pseudomorphic Ta/Pt(100), 1 atomic layer by r2SCAN+rVV10 -> work function 5.07 eV, d$_{min}$(first layer–Pt_sub) 2.76 Å, first-layer Bader charge per atom 0.64 e, abs(m$_{s}$) per atom in the topmost layer, Hirshfeld partitioning 0.00 Bohr magnetons, d-band centre of the outermost atomic layer, referenced to the Fermi energy 0.71 eV
amorphous SiO2 with 4.1 OH per nm², reaction O-[C6H15Si]* + MoCl5 → O-MoCl4* + [C6H15Si]Cl at a full inhibitor layer of (tert-butyl)(dimethylamino)dimethylsilane (bound by SiMe2(tBu)(NMe2) + H* → SiC6H15* + C2H7N; 2.1 per nm²), less one molecule per cell,, 1.45 nm² cell by optB88-vdW//r2SCAN+rVV10 (remark: not checked against measurements; one patch of a glass that a learned potential made; the slab has a lower form) -> ΔE$_{TS}$ (vs. separated reactants) 0.78 eV, transition-state energy relative to the adsorbed state 1.71 eV, energy of the adsorbed products relative to the separated reactants -0.67 eV, reaction energy to the fully separated products, referenced to the separated reactants 0.36 eV
electron-impact ion-pair formation from gas-phase SnHI$_{2}$ giving SnHI⁺ and I⁻ by CCSD(T)//ωB97X-D3(BJ) (remark: not checked against measurements) -> E$_{th}$ (thermochemical, 0 K) 7.06 eV
tetragonal (P42/nmc) ZrO2 with Gd on 6.25% of the cation sites and compensating vacancies on 1.56% of the O sites, clamped to the polar phase's (111) plane at +2% biaxial strain, in its own lowest orientation, one quasi-random Zr30Gd2O63 cell by DFT-PBEsol (remark: not checked against measurements; the tetragonal cell is distorted, and is tetragonal only on average) -> direction-averaged optical permittivity 5.44
H$_{3}$PO$_{4}$-aided reaction of Si(OH)$_{2}$F-NHSiH$_{3}$ (SiN cluster model) with liquid water to break the Si-N bond, 1 M etchant, 3 more waters treated explicitly, associative channel by ωB97M-V/C-PCM//B3LYP-D4 (remark: this method missed its lab check; the change with temperature is unreliable; ωB97M-V's Si-N barriers are far below those from measured etch rates) -> common logarithm of the transition-state theory (TST) rate per bond per second in 1 molar etchant at 80 °C 4.7, common logarithm of the transition-state theory (TST) rate per bond per second in 1 molar etchant at 160 °C 4.1
aqueous-phase scission of the silicon–oxygen bond in Si(OSiH$_{3}$)$_{2}$F-OSiH$_{3}$ (a molecular model for SiO$_{2}$) by H$_{3}$PO$_{4}$, 1 M etchant, 3 more waters treated explicitly, associative channel by PBE0-D3(BJ)/SMD//B3LYP-D4 (remark: this method missed its lab check) -> Gibbs free energy of the reactant complex relative to the separated reactants at 25 °C 29.4 kJ mol⁻¹, first transition-state free energy referenced to the reactants at infinite separation (silicon–oxygen bond formation, 25 °C) 54.3 kJ mol⁻¹, G(first intermediate, adduct) − G(separated reactants) at 25 °C 42.8 kJ mol⁻¹, ΔG(IM2) relative to isolated reactants (adduct, T = 25 °C) 56.5 kJ mol⁻¹, ΔG of the product complex vs. separated reactants (25 °C) 30.4 kJ mol⁻¹
the gas-phase reaction AsH2(vinyl) → AsH + C2H4 by transition-state theory on r2SCAN-D4//PBE0-D3(BJ) (remark: not checked against measurements; the products need a change of spin) -> lg(k∞/s⁻¹) at T = 200 °C -3.6, lg(k∞/s⁻¹) at T = 300 °C -0.6, lg(k∞/s⁻¹) at T = 400 °C 1.5
glassy InGaZnO$_{4}$, Ga atom (neighbours O at 1.84, 1.84 and 1.90 Å; nearest metal Zn at 3.03 Å; 1.73 Å from the defect) with the most spin in its sphere at an O vacancy (charge +1; the missing O was bonded to 1 Ga and 2 Zn; nearest metals Ga at 1.7 Å, Zn at 2.1 Å, Zn at 2.4 Å, Ga at 3.2 Å and Ga at 3.4 Å) by LAK on r2SCAN geometries (remark: a learned potential made the glass; it may ionize in a larger cell; this form is never the stable one in HSE06) -> s-like net spin within the atom's PAW radius 0.109 electrons, p-projected spin density integrated over the atomic PAW sphere 0.094 electrons, net spin of d character in the atom's projector augmented-wave sphere 0.004 electrons
CHCC on Ni(111) by RPBE//rev-vdW-DF2 (remark: the same calculation in rev-vdW-DF2 missed its lab check) -> formation energy ΔE$_{f}$ with respect to gaseous CH$_{4}$ and H$_{2}$ 5.44 eV
an O vacancy in amorphous In-Zn oxide (In:Zn = 1:1), mean over sites, Fermi level at the conduction band minimum, against ½O2 by DFT (r2SCAN) (remark: a learned potential made the glass; not checked against measurements; some of its traps are shallow in r2SCAN, and may ionise in a larger cell) -> formation energy at charge 0 3.36 eV
tetragonal (P42/nmc) ZrO2 with La on 6.25% of the cation sites and F on 3.12% of the anion sites, stress-free, one quasi-random Zr30La2O62F2 cell by DFT (LDA) (remark: not checked against measurements) -> smallest pseudocubic lattice constant 5.067 Å, intermediate pseudocubic lattice constant 5.089 Å, longest pseudocubic axis 5.143 Å
reactant complex of the gas-phase oxidative addition RhCp + HI → RhHCpI, multiplicity = 3 by ωB97M-V//ωB97X-D3(BJ) (remark: not checked against measurements) -> H(298 K) − ΣH(free reactants, 298 K) -71.4 kJ mol⁻¹